DFT results

ordered GaP₀.₈₇₅As₀.₁₂₅ in F4̄3m, No. 216, biaxially strained by +2.25% in the (111) plane; HSE06@PBE; calculated smallest direct gap: 1.676 eV